According to r2SCAN meta-GGA, orthorhombic ErMgGa$_{3}$ (Imma, no. 74) has a volume of 18.8 Å³ per atom.
At the r2SCAN+D4 level, monoclinic YBiO$_{2}$Cl$_{2}$ (P2$_{1}$/m, no. 11) shows an energy of formation of -2.50 eV per atom.
According to r2SCAN+rVV10, from the Fermi surface, tetragonal thorium diarsenide (I4/mmm, no. 139) has a mean plasma frequency of 4.37 eV.
According to linear response in PBEsol, ScZrMoAl3 (R-3m) has an electron-phonon coupling λ of 0.35.
At the r2SCAN+rVV10 level, triclinic Cs$_{2}$Zr$_{3}$O$_{7}$ (P$\bar{1}$, no. 2) shows an energy of formation of -3.22 eV per atom.
According to r2SCAN meta-GGA, tetragonal Y$_{2}$Zr$_{2}$TcH$_{6}$ (I4/mmm, no. 139) has a volume of 12.0 Å³ per atom.
At the r2SCAN meta-GGA level, pyrite-type PtBi2 (Pa-3) shows a density of 13.13 g/cm³, an energy above competing phases of 13 meV/atom, a cohesive energy of 3.68 eV/atom and a states at Fermi level of 0.28 per eV per atom. As measured, it has a density of 13.526 g/cm³ (pyrite, 298 K).
At the r2SCAN meta-GGA level, rhombohedral LiW$_{2}$N$_{4}$H$_{3}$ (R3m, no. 160) shows an electronic permittivity by r2SCAN of 8.63.
At the r2SCAN meta-GGA level, triclinic iodine trichloride (P$\bar{1}$, no. 2) shows a field gradient Vzz at I of -177.33 10²¹ V/m², an asymmetry η of the gradient at I of 0.05 and a frequency of ¹²⁷I's highest NQR line of 884.5 MHz.
According to r2SCAN meta-GGA, rhombohedral Li$_{4}$SrP$_{2}$ (R$\bar{3}$m, no. 166) has a static permittivity of 14.7.
At the r2SCAN meta-GGA level, rhombohedral Bi$_{2}$SnTe$_{2}$ (R$\bar{3}$m, no. 166) shows a share of sunlight that a flat surface absorbs of 40 %, a plasmonic quality −ε1/ε2 at 350 nm of 0.81, a reflectance at 350 nm of 65 %, a transmittance of daylight through a film 10 nm thick of 28 %, a contrast of the reflectance between polarisations at 350 nm of 5 points and a ratio of the second-greatest to the greatest of the three principal plasma energies of 0.99.
At the r2SCAN+rVV10 level, MgBe3Ge2O8 (P3) (remark: without LO-TO splitting) shows a top optical phonon of 1055 cm⁻¹.